RPBE on r2SCAN geometries predicts that substitutional Mg on the Ta site in amorphous Cu50Ta50 (site average) (remark: not checked against measurements; a learned potential made the glass; only 2 sites gave a value) has an E_f of the substitutional defect relative to bulk Mg and bulk Ta of 0.65 eV.
PBEsol on HSE06 geometries predicts that a Ti interstitial defect in Si (charge +2, spin 1, about C3v symmetry, nucleus: Ti with 10 Si at 2.48 to 2.81 Å, part of the defect and with the most spin) has an atomic spin population (Voronoi partitioning) of 0.918 electrons.
HISS gives an O vacancy near the SiO2/4H-SiC(11-20) interface (2.0 Å into the amorphous SiO2 from interface 1, at a site bonded to 2 Si, Fermi level at the VBM of 4H-SiC, against O2 molecules) (remark: one site in one model; the defect moves or rebonds away from this site; a nearby site is lower; a lower state of another sort isn't counted; not converged with the cell's size; not checked against measurements) a formation energy, charge state -2 of 11.82 eV.
LAK on r2SCAN geometries gives an O atom (bonded to 1 Ga and 3 Zn; to 1 In, 1 Ga and 2 Zn without the defect; 2.13 Å from the defect) at interstitial H (charge -1; as a hydroxyl; nearest metals Zn at 2.3 Å, Zn at 2.5 Å, In at 2.6 Å, In at 2.6 Å and Ga at 3.0 Å) in InGaZnO4 (amorphous, quench rate = 3 K/ps) (remark: such values missed their lab check; a learned potential made the glass; it may ionize in a larger cell; metals trap two of the electrons, and in HSE06 such forms are almost never as stable as charge +1) a C_Q (e²qQ/h) of ¹⁷O of 1.57 MHz.
r2SCAN+rVV10 gives Mo(C6H6)2 adsorbed on the clean W(110) surface (molecular adsorbate, areal density 0.88 nm⁻²) (remark: partly dissociated, with a bond stretched by over 18%) a Bader net charge on the adsorbed molecule or its fragments of -1.60 e and an adsorbate-induced work-function shift, Δφ of -1.68 eV.
scalar-relativistic PBE0 gives an isolated system of one neutral copper atom and one neutral gallium atom (zero of energy at infinitely separated atoms, lowest electronic state obtained) (remark: not checked against measurements) a two-body interaction energy at 0.25 Å separation of 9290.2 eV, a two-body interaction energy at 0.3 Å separation of 6067.2 eV, a two-body interaction energy at 0.35 Å separation of 4100.9 eV, a two-body interaction energy at 0.4 Å separation of 2758.3 eV, a two-body interaction energy at 0.45 Å separation of 1916.6 eV and a two-body interaction energy at 0.5 Å separation of 1378.1 eV.
ωB97M-V without VV10//ωB97X-D3(BJ) gives gaseous PH(tBu) (name: (tert-butyl)hydridophosphorus) a dipole moment of 1.35 D.
r2SCAN gives an O atom (bonded to 2 In and 1 Ga; 3.26 Å from the defect) at an O vacancy (charge 0; the missing O was bonded to 2 In and 1 Ga; nearest metals In at 1.5 Å, In at 1.8 Å, Ga at 1.9 Å, Ga at 3.5 Å and In at 3.6 Å) in a-InGaO (In:Ga = 2:1) (remark: not checked against measurements; a learned potential made the glass; with the core hole its sign may differ) an initial-state O 1s core-level binding energy shift relative to the O average in the defect-free film of 0.32 eV and a defect-induced initial-state shift in the O 1s binding energy of the same atom of 0.01 eV.
ωB97M-V//ωB97X-D3(BJ) gives the C2F3 + Cl⁻ channel of DEA to gaseous C2F3Cl (parent molecule: chlorotrifluoroethylene) (remark: not checked against measurements) a reaction threshold energy from thermochemistry at 0 K of 0.64 eV.
PBEsol gives the polar Pca2₁ phase of Hf0.5Zr0.5O2 with 3.12 cat.% Mg and compensating vacancies on 1.56% of O sites (-2% biaxially strained (001) film, disorder represented by a single Zr16Hf15MgO63 SQS, concerted polarization flip via Pbcm as the oxygens pass between cations from one side of their plane to the other) (remark: not checked against measurements) an energy barrier for polarization reversal of 127.7 meV per formula unit, an energy of the switched state referenced to the as-built state, dopants staying on the same sites of 0.6 meV per formula unit and a spontaneous polarization Ps (half the switched charge along c) of 65.1 μC/cm2.
LAK on r2SCAN geometries predicts that a Ga atom (bonded to 4 O; 3.15 Å from the defect) at an O vacancy holding one H (charge +1; as H on metal; the missing O was bonded to 1 In and 2 Zn; nearest metals Zn at 1.9 Å, In at 2.1 Å, Zn at 2.4 Å, Zn at 3.0 Å and Zn at 3.0 Å) in amorphous InGaZnO_x (In/Ga/Zn molar ratio 1/3/6) (remark: such values missed their lab check; a learned potential made the glass) has a C_Q (e²qQ/h) of ⁷¹Ga of 10.8 MHz.
ωB97M-V//ωB97X-D3(BJ) gives the reaction Ru(C2H4)(CO)3(g) + e⁻ → Ru(C2H4)(CO)2⁺(g) + CO(g) + 2e⁻ (remark: not checked against measurements; far from the other functionals) a reaction threshold energy from thermochemistry at 0 K of 8.42 eV.
PBEsol gives Co (01-18) in P6_3/mmc, #194 (miscut from (0001), without reconstruction) (remark: not checked against measurements) an E_vac − EF of 4.77 eV. Measurements on Co (hcp, P63/mmc) find a work function of 5 eV.
PBEsol + spin-orbit coupling + Landauer transport gives the bcc W(110) / 4 atomic planes of hcp Ti(0001) / fcc Cu(111) junction (stacking sequence from the bottom, 10:9:12 surface-cell match, coherency strain at most 2.2%, relative azimuthal rotation of close-packed rows between neighbours 0° then 29°) (remark: the same calculation in r2SCAN missed its lab check on sharp joins of pure metals; an idealized interface) a RA product of 5.63 fΩ m², an average electron reflection coefficient, incident from the bottom W of 81.0 %, a mean electron reflectance for downward incidence from the upper Cu of 86.6 % and an area-normalised Landauer conductance, G/A of 0.1490 ×10¹⁵ S/m².
harmonic transition-state theory on RPBE//rev-vdW-DF2 predicts that the reaction BHBr* → BBr* + H* on Mo(110) has a log10 of the rate constant of the forward reaction in s⁻¹ at 200 °C of 11.1, a log10 of the rate constant of the forward reaction in s⁻¹ at 300 °C of 11.5, a log10 of the rate constant of the forward reaction in s⁻¹ at 400 °C of 11.7 and a log10 of the reverse rate coefficient in s⁻¹ per surface site at 300 °C, for unit coverages of the reacting species of 10.9.
HSE06 on r2SCAN geometries gives an O atom (bonded to 2 In and 2 Zn; 3.19 Å from the defect) at an O vacancy holding one H (charge -1; as H on metal; the missing O was bonded to 2 In and 2 Zn; nearest metals In at 1.7 Å, Zn at 1.9 Å, Zn at 2.0 Å, Zn at 2.6 Å and Zn at 3.3 Å) in amorphous InGaZnO_x (In/Ga/Zn molar ratio 1/1/2) (remark: such values missed their lab check; a learned potential made the glass; it may ionize in a larger cell; metals trap two of the electrons, and in HSE06 such forms are almost never as stable as charge +1; includes a lasting rearrangement of the glass) a C_Q (e²qQ/h) of ¹⁷O of -2.16 MHz.
r2SCAN predicts that an extra F atom in amorphous Ti35Al15N50 (mean over cells, most stable site half filled in equilibrium with ideal F2 gas) (remark: not checked against measurements; a most stable site has a host atom moved to another place, and a lower one may have been missed; a learned potential made the glass) has a log10 of the gas pressure in bar at 25 °C of -162.4, a log10 of the gas pressure in bar at 100 °C of -128.0 and a log10 of the gas pressure in bar at 400 °C of -67.1.
r2SCAN predicts that an In atom (bonded to 5 O; 3.80 Å from the defect) at an O vacancy holding one H (charge -1; as H on metal; the missing O was bonded to 2 In and 1 Ga; nearest metals In at 1.9 Å, Ga at 2.1 Å, In at 2.3 Å, Zn at 2.7 Å and Zn at 3.2 Å) in amorphous In-Ga-Zn oxide (In:Ga:Zn = 2:1:1) (remark: not checked against measurements; a learned potential made the glass; it may ionize in a larger cell; metals trap two of the electrons, and in HSE06 such forms are almost never as stable as charge +1; without the cell's charged background, about 0.2 eV higher per unit of positive charge; with the core hole its sign may differ) has an initial-state In 1s core-level binding energy shift relative to the In average in the defect-free film of 0.16 eV and a defect-induced initial-state shift in the In 1s binding energy of the same atom of 0.06 eV.
r2SCAN predicts that interstitial Co in wurtzite GaN in P63mc (net spin 3 μB at charge +2 and 2 μB at charge +1) (remark: such energies were too low in their lab check) has a vertical luminescence energy for conduction-band electron capture, initial defect charge +2 of 1.35 eV and a vertical photoionisation energy for hole release from charge state +2 of 1.02 eV.
harmonic transition-state theory on RPBE//rev-vdW-DF2 predicts that the reaction CH3C(O)CHCC* → CH2C(O)CHCC* + H* on Si-terminated CoSi2(111) (remark: the surface itself rearranges) has a log10 of the rate constant of the forward reaction in s⁻¹ at 200 °C of -4.4, a log10 of the rate constant of the forward reaction in s⁻¹ at 300 °C of -1.5 and a log10 of the rate constant of the forward reaction in s⁻¹ at 400 °C of 0.6.
ωB97X-D3(BJ) gives gaseous GeMe3(NSi2H6) (name: (disilylamino)trimethylgermane) a zero-point energy of 4.586 eV.
rev-vdW-DF2//r2SCAN+rVV10 predicts that the reaction [C4H10N]* + HfCp(NMe2)3 → NMe2* + [C4H10N]Hf(C5H5)(NMe2)2 (HfCp(NMe2)3 = (cyclopentadienyl)tris(dimethylamido)hafnium) at a full inhibitor layer of butylamine (bound by BuNH2 → C4H10N* + ½ H2; 6.1 per nm²), less one molecule per cell, on bare Cu(111) (1.48 nm² cell) (remark: not checked against measurements; a higher saddle may lie on the way; an inhibitor lifts off the surface, over an unknown barrier; from a constrained structure, not a true saddle; includes a rearrangement of the surface; the top may be a constrained point on the way into the layer) has a TS energy relative to separated reactants of 2.31 eV and an energy barrier with respect to the adsorbed state of 2.80 eV.
LDA on r2SCAN+rVV10 geometries gives a free-standing (111) film of 5 cation layers cut from polar orthorhombic (Pca21) Hf0.5Zr0.5O2 (polar axis c, Hf and Zr in alternate planes, in-plane lattice relaxed, with areas as cut, bare) (remark: not checked against measurements) a parent-crystal ΔE vs. bulk monoclinic (P21/c) of 43.3 meV per cation and a vacuum level on the side the polarization points toward minus that on the opposite side of -1.92 eV.
transition-state theory with Eckart tunneling on ωB97M-V//ωB97X-D3(BJ) predicts that the gas-phase abstraction Ni(acac)2 + Cl → Ni(CH3C(O)CHC(CH2)O)(acac) + HCl (acac: acetylacetonate) (remark: not checked against measurements; a ground state's spin is unsure) has a log₁₀ of the rate coefficient in cm³ molecule⁻¹ s⁻¹ at 100 °C in the high-pressure limit of -11.2, a log₁₀ of the rate coefficient in cm³ molecule⁻¹ s⁻¹ at 200 °C in the high-pressure limit of -11.4, a log₁₀ of the rate coefficient in cm³ molecule⁻¹ s⁻¹ at 300 °C in the high-pressure limit of -11.5 and a log₁₀ of the rate coefficient in cm³ molecule⁻¹ s⁻¹ at 400 °C in the high-pressure limit of -11.5.